Simulation summary

TlTeS in P1, +0.75% (001) biaxial strain by r2SCAN meta-GGA => energy relative to the unstrained cell 0.245 meV/atom, mean in-plane stress, positive in tension 0.151 GPa
NiAs-type MgTe in P63/mmc, -1.5% biaxial strain in the (11-20) plane by DFT-LDA => energy relative to the unstrained cell 3.406 meV/atom, mean in-plane stress, positive in tension -1.430 GPa
ordered TiTaSi0.25Ge0.75 in Amm2, -1.2% (100) biaxial strain by MACE-MPA-0 (machine-learned potential) => energy relative to the unstrained cell 5.785 meV/atom, mean in-plane stress, positive in tension -4.619 GPa
Ba3MoO6 (barium molybdenum oxide) in C2/m, -0.75% (001) biaxial strain by DFT (PBEsol) => energy relative to the unstrained cell 0.614 meV/atom, mean in-plane stress, positive in tension -0.801 GPa